First-principles data

Calculations on Sc2C (space group Cmcm, orthorhombic) with r²SCAN yield an average imaginary part of the interband relative permittivity (800–2500 nm) of 14.
With r2SCAN+rVV10, we obtain for BiCdInBr6 (space group P-31c, trigonal) an enthalpy of formation of -0.85 eV per atom.
Calculations on Sr2Ir2CuSi3 (space group Amm2, orthorhombic) with r²SCAN yield an average imaginary part of the interband relative permittivity (800–2500 nm) of 23.
With r²SCAN, we obtain for Ta3Ni2Si (space group Fd-3m) a magnitude of e²qQ/h at the Ni site of 3.32 MHz, a highest Ni NQR frequency of 1.66 MHz, an electric field gradient V_zz at Si of 0.62 ×10²¹ V/m² and an asymmetry parameter of the electric field gradient at Si of 0.00.